{"formula": "[Mn(C₆H₆O₇)(H₂O)₃] dissolved in water", "case": "octahedral, sextet, ligand bound by 1 alcohol OH and 2 carboxyl O, protonated at carboxyl O and coordinated alcohol O; ligand, in any protonation state: citrate", "xc": "ωB97M-V/SMD//B3LYP-D4 with no outer waters", "lowest Wiberg bond order from Mn to the ligand's carboxyl O": 0.17, "highest Wiberg bond order from Mn to the ligand's carboxyl O": 0.21, "Wiberg bond order from Mn to the ligand's alcohol OH": 0.12, "Wiberg bond order from Mn to water": 0.15}